{"compound": "MoWSe2Te2", "space_group": "P-6m2", "method": "optB88-vdW", "hole mass (harmonic mean over directions) [m_e]": 1.079, "shear modulus (Hill average) [GPa]": 27.88, "Young's modulus (Hill average) [GPa]": 68.51, "elastic constant C11 [GPa]": 145.1, "elastic constant C12 [GPa]": 36.05}
{"compound": "Li2Na3Cl5", "space_group": "C2/m", "method": "PBE", "remark": "doubtful", "hole mass (harmonic mean over directions) [m_e]": 1.450}
{"compound": "Cd4P6ICl", "space_group": "C2", "system": "-0.8% biaxial strain in the (010) plane", "method": "GLLB-SC", "hole mass (harmonic mean over directions) [m_e]": 0.530}
{"compound": "Si", "space_group": "C2/m", "system": "+3.6% [100] uniaxial strain, lateral dimensions fixed", "experiment": "unstrained Si (phase not stated): hole mass = 0.16 m_e (lowest hole mass)", "method": "PBE", "hole mass (harmonic mean over directions) [m_e]": 0.247, "energy relative to the unstrained cell [meV/atom]": 11.55, "uniaxial stress, positive in tension [GPa]": 4.770}
{"compound": "Sn2CdO3", "space_group": "C2/m", "system": "+2.4% uniaxial strain parallel to [010]", "method": "r²SCAN", "hole mass (harmonic mean over directions) [m_e]": 1.257, "energy relative to the unstrained cell [meV/atom]": 4.714, "uniaxial stress, positive in tension [GPa]": 3.521}
{"compound": "cubic perovskite SnPbO3", "system": "under an applied pressure of 6 GPa", "method": "MS2", "remark": "doubtful", "hole mass (harmonic mean over directions) [m_e]": 1.394}
{"compound": "MoWTe4", "space_group": "P-6m2", "method": "optB88-vdW", "remark": "doubtful", "hole mass (harmonic mean over directions) [m_e]": 1.251}
{"compound": "SnTiBa2O6", "space_group": "Amm2", "system": "+2.4% uniaxial strain parallel to [100]", "method": "optB88-vdW", "hole mass (harmonic mean over directions) [m_e]": 1.158, "energy relative to the unstrained cell [meV/atom]": 4.635, "uniaxial stress, positive in tension [GPa]": 4.306}